Calculated properties

r²SCAN shifted to the HSE06 gap predicts that monoclinic CaCuGe₂O₆ (C2/c, No. 15) has a RI at 589 nm (along b) of 1.74, a refractive index at 589 nm for light polarized at 32° to a of 1.75 and a refractive index n for 589 nm light polarised at 52° to the c axis of 1.79.

r²SCAN+U+rVV10 shifted to the HSE06 gap gives monoclinic TlAgMnBr₄ (thallium silver manganese bromide) (P2₁/m, No. 11) a RI at 589 nm (along b) of 2.07, a refractive index at 589 nm for light polarized at 25° to a of 2.09 and a refractive index n for 589 nm light polarised at 10° to the c axis of 2.18.

r²SCAN+U+rVV10 shifted to the HSE06 gap gives orthorhombic Tl₂MnBrCl₃ (Immm, No. 71) a real part of the refractive index for E ∥ a at 589 nm of 2.04, a RI at 589 nm (along b) of 2.01 and a RI at 589 nm (along c) of 2.09.

r²SCAN+U shifted to the HSE06 gap predicts that rhombohedral Ba₂CeFe₂O₆ (barium cerium iron oxide) (R3̄m, No. 166) has an index of refraction at 589 nm for light polarized perpendicular to the c-axis of 2.13 and a RI at 589 nm (along c) of 2.30.